Simulation summary

DFT-PBEsol run on hafnium zirconium niobium nitride (HfZr4NbN6) in P3m1, trigonal, neutral point defect V(Zr) (site 3 of 4), 36-atom cell, from the pure elements finished: formation energy = 2.9 eV
mBEEF run on γ-H4NBr in P4/nmm, sheet, 2 layers finished: IP = 7.7 eV
DFT (r2SCAN) run on barium titanium nickel arsenide (BaTiNiAs2) in I-4m2, tetragonal, (100) surface, 6.0 Å film finished: magnetization M = 0.2 μB per atom
r2SCAN+rVV10 run on Mn3Se4Te2 in P3m1 finished: cell parameter a = 3.671 Å, unit-cell parameter c = 17.42 Å
hybrid DFT (HSE06) run on intermetallic MgAg3Zn3 in P63/m, hexagonal, (10-10) surface, 13.0 Å film (remark: doubtful: it includes the strain energy of another functional's geometry) finished: surface energy σ = 1.0 J m⁻²
DFT (LDA) run on intermetallic Ca2CoIn8 in P4/mmm, tetragonal finished: density of states N(E) averaged over approximately EF ± 0.4 eV = 0.492 states/eV per atom
DFT (r2SCAN) run on lithium barium copper phosphide (LiBa2CuP2) in P-6m2, hexagonal, point defect Cd(Li), 1 in 4 (remark: doubtful) finished: total magnetic moment per cell = 0.330 μB, highest spin moment of any atom = 0.015 μB
DFT (r2SCAN) run on V in Im-3m, (10-11) surface, 10.2 Å film finished: mean nearest-neighbour distance = 2.496 Å, separation of the film's two opposite outermost atomic planes = 8.149 Å, shortest interatomic distance = 2.477 Å